{"compound": "Tl2ZrCl4IBr", "space_group": "Cm, monoclinic", "system": "biaxial ε∥ = +3%, (001) plane", "method": "PBEsol", "remark": "without LO-TO splitting", "maximum zone-center phonon frequency (no LO-TO splitting) [cm^-1]": 300}
{"compound": "Sc2InN3", "space_group": "P-3m1, trigonal", "system": "at 4 GPa", "method": "PBEsol", "remark": "without LO-TO splitting", "maximum zone-center phonon frequency (no LO-TO splitting) [cm^-1]": 631}